| formula | system | theory | remark | result |
|---|---|---|---|---|
| (101) surface of α-cristobalite SiO<sub>2</sub> with Si-CH<sub>3</sub> groups at a coverage of 4.9 nm⁻² | C atom (in C5H8O2; bonded to 2 C and O) of reacted acetylacetone (enol) (turned into C6H11O2 (with CH3 from the slab, on Si)), adsorption density 0.61 nm⁻² | PBEsol ΔSCF on r²SCAN+rVV10 geometries | not checked against measurements; other products may be lower | core-level C 1s binding-energy shift (relative to C bonded to O and 2 C in gaseous Hacac, 1.25, 1.43 and 1.50 Å from its heavy neighbours) -1.79 eV |
| clean Ru(0001) surface | C atom (bonded to 2 H and 2 C) of intact adsorbed Si(nPr)Cl3, adsorption density 0.99 nm⁻² | PBEsol ΔSCF on r²SCAN+rVV10 geometries | not checked against measurements; at best metastable, as a reacted form is lower | core-level C 1s binding-energy shift (relative to C bonded to 2 H and 2 C in gaseous Si(nPr)Cl3, after adding the adsorbate-free surface's work function) -0.99 eV |